With r2SCAN+rVV10, we obtain for RbLi2TaSe4 in Ama2 a mean Bader charge on rubidium atoms of 0.86 e, a mean Bader charge on lithium atoms of 0.87 e, a mean Bader charge on tantalum atoms of 1.76 e and a mean Bader charge on selenium atoms of -1.09 e.
Calculations on TaV3Ru6 intermetallic in P21/m, monoclinic with r²SCAN yield a mean Bader charge on tantalum atoms of 1.30 e, a mean Bader charge on vanadium atoms of 1.16 e and a mean Bader charge on ruthenium atoms of -0.80 e.
With r²SCAN, we obtain for Ba3Pd intermetallic in Pnma, orthorhombic a mean Bader charge on barium atoms of 0.63 e and a mean Bader charge on palladium atoms of -1.88 e.
Calculations on FePtAl2 intermetallic in P4/mmm, tetragonal with r²SCAN yield a mean Bader charge on iron atoms of -0.69 e, a mean Bader charge on platinum atoms of -3.02 e and a mean Bader charge on aluminum atoms of 1.85 e.
Calculations on TiTa5Sn2 intermetallic in P-4m2, tetragonal with r²SCAN yield a mean Bader charge on titanium atoms of 1.09 e, a mean Bader charge on tantalum atoms of 0.18 e and a mean Bader charge on tin atoms of -1.00 e.
Calculations on cesium manganese chloride (Cs3MnCl5) in I4/mcm, tetragonal with r2SCAN+U+rVV10 yield a mean Bader charge on cesium atoms of 0.86 e, a mean Bader charge on manganese atoms of 1.38 e and a mean Bader charge on chlorine atoms of -0.80 e.
Calculations on europium yttrium tantalum oxide (EuY2TaO7) in Cmcm, orthorhombic with r²SCAN yield a mean Bader charge on europium atoms of 2.09 e, a mean Bader charge on yttrium atoms of 2.25 e, a mean Bader charge on tantalum atoms of 3.04 e and a mean Bader charge on oxygen atoms of -1.38 e.
Calculations on SrAs in Immm with r2SCAN+rVV10 yield a mean Bader charge on strontium atoms of 1.41 e and a mean Bader charge on arsenic atoms of -1.41 e.
Calculations on Rb4U3PuTe8 in R-3m with r2SCAN+rVV10 yield a mean Bader charge on rubidium atoms of 0.78 e, a mean Bader charge on uranium atoms of 1.73 e, a mean Bader charge on plutonium atoms of 1.57 e and a mean Bader charge on tellurium atoms of -1.23 e.
Calculations on C4H10Sb in P-1 with r2SCAN+rVV10 yield a mean Bader charge on carbon atoms of -0.18 e, a mean Bader charge on antimony atoms of 0.65 e and a mean Bader charge on hydrogen atoms of 0.01 e.
With r²SCAN, we obtain for Hf2Pt9In in P4/mmm a mean Bader charge on hafnium atoms of 2.00 e, a mean Bader charge on platinum atoms of -0.57 e and a mean Bader charge on indium atoms of 1.10 e.
With r²SCAN, we obtain for Y3RhIr2 intermetallic in Cmmm, orthorhombic a mean Bader charge on yttrium atoms of 1.67 e, a mean Bader charge on rhodium atoms of -1.42 e and a mean Bader charge on iridium atoms of -1.79 e.
Calculations on calcium cobalt iridium boride (CaCoIrB2) in I-4m2, tetragonal with r²SCAN yield a mean Bader charge on calcium atoms of 1.44 e, a mean Bader charge on cobalt atoms of 0.01 e, a mean Bader charge on iridium atoms of -1.00 e and a mean Bader charge on boron atoms of -0.23 e.
With r²SCAN, we obtain for Y2MgHf intermetallic in P4/mmm, tetragonal a mean Bader charge on yttrium atoms of 0.99 e, a mean Bader charge on magnesium atoms of -0.63 e and a mean Bader charge on hafnium atoms of -1.34 e.
With r²SCAN, we obtain for Hf2CrPd9 intermetallic in P4/mmm, tetragonal a mean Bader charge on hafnium atoms of 1.85 e, a mean Bader charge on chromium atoms of 0.96 e and a mean Bader charge on palladium atoms of -0.52 e.
Calculations on strontium calcium manganese oxide (Sr2Ca6Mn8O23) in Pmm2, orthorhombic with r2SCAN+U yield a mean Bader charge on strontium atoms of 1.60 e, a mean Bader charge on calcium atoms of 1.62 e, a mean Bader charge on manganese atoms of 1.94 e and a mean Bader charge on oxygen atoms of -1.24 e.
Calculations on rubidium cadmium hafnium oxide (Rb2CdHf3O8) in R3m, rhombohedral with r²SCAN yield a mean Bader charge on rubidium atoms of 0.87 e, a mean Bader charge on cadmium atoms of 1.28 e, a mean Bader charge on hafnium atoms of 2.67 e and a mean Bader charge on oxygen atoms of -1.38 e.
Calculations on RbAg3S2 in C2/m with r²SCAN yield a mean Bader charge on rubidium atoms of 0.82 e, a mean Bader charge on silver atoms of 0.30 e and a mean Bader charge on sulfur atoms of -0.86 e.
With r²SCAN, we obtain for Sc12Co6In intermetallic in Im-3, cubic a mean Bader charge on scandium atoms of 1.26 e, a mean Bader charge on cobalt atoms of -1.90 e and a mean Bader charge on indium atoms of -2.62 e.
With r²SCAN, we obtain for beta-lanthanum scandium borate in R32, rhombohedral a mean Bader charge on lanthanum atoms of 2.26 e, a mean Bader charge on scandium atoms of 2.18 e, a mean Bader charge on boron atoms of 2.42 e and a mean Bader charge on oxygen atoms of -1.54 e.
With r²SCAN, we obtain for magnesium mercury sulfide (Mg2HgS3) in Fdd2, orthorhombic a mean Bader charge on magnesium atoms of 1.68 e, a mean Bader charge on mercury atoms of 0.59 e and a mean Bader charge on sulfur atoms of -1.31 e.
With r²SCAN, we obtain for Ti2CuIn intermetallic in I4/mmm, tetragonal a mean Bader charge on titanium atoms of 0.70 e, a mean Bader charge on copper atoms of -0.64 e and a mean Bader charge on indium atoms of -0.76 e.
With r²SCAN, we obtain for Zr6IrAs2 in P-62m a mean Bader charge on zirconium atoms of 1.08 e, a mean Bader charge on iridium atoms of -2.69 e and a mean Bader charge on arsenic atoms of -1.89 e.
Calculations on Sr2Ag4AuGa3 intermetallic in P-4m2, tetragonal with r²SCAN yield a mean Bader charge on strontium atoms of 1.43 e, a mean Bader charge on silver atoms of -0.52 e, a mean Bader charge on gold atoms of -0.71 e and a mean Bader charge on gallium atoms of -0.03 e.